DFT results

When YPdTeO6 in P-31c is calculated with DFT-r2SCAN, the nearest neighbours (Te–O) is 1.93 Å, the nearest neighbours (Pd–O) is 2.10 Å and the nearest neighbours (Y–O) is 2.29 Å. When Cs3SiF7 in P4/mbm is calculated with DFT-r2SCAN, the nearest neighbours (Si–F) is 1.70 Å and the nearest neighbours (Cs–F) is 2.99 Å. We ran DFT-r2SCAN on CaAgScS3 in Cmcm and found that its nearest neighbours (Ag–S) is 2.44 Å, its nearest neighbours (Sc–S) is 2.64 Å and its nearest neighbours (Ca–S) is 2.79 Å. When SbF5 in I4/m is calculated with r²SCAN+rVV10, the nearest neighbours (Sb–F) is 1.86 Å.